First-principles data

LDA gives In₂Pu (Fd3̄m) a magnetization M of 1.9 μB/atom.

BEEF-vdW predicts that CoCrPt₆ (P4mm) (ε_biax = +2% in the (001) plane) has a magnetization M of 0.0 μB/atom.

LDA predicts that Fe₃N₂ (R3̄c) (120° magnetically ordered state) has a magnetization M of 0.0 μB/atom.

rVV10 predicts that Pu4BiP3 (Pm-3m) has a magnetization M of 2.5 μB/atom.

HSE12s gives Mn2Co3Si (P63/mmc) a magnetization M of 2.4 μB/atom.

PBEsol gives FeRh₅ (P4/mmm) a magnetization M of 0.0 μB/atom.

TPSS predicts that B₂FeW₂ (P4/mbm) ([001] axis strained uniaxially by +1.5%) has a magnetization M of 0.4 μB/atom.

r2SCAN predicts that Mo4CrMn3 (P4/mmm) (+1% biaxial strain in the (001) plane) (remark: doubtful) has a magnetization M of 0.6 μB/atom.

r2SCAN predicts that orthorhombic CoMnSi has a magnetization M of 1.3 μB/atom.

r2SCAN gives InMo₃O₉ (P6mm) ([0001] axis strained uniaxially by +2.4%) a magnetization M of 0.1 μB/atom.

PBEsol gives Cd₅PRu₆ (Immm) a magnetization M of 0.1 μB/atom.

HSE06 predicts that La2Fe17 (R-3m) (-2% biaxial strain in the (0001) plane) has a magnetization M of 2.3 μB/atom.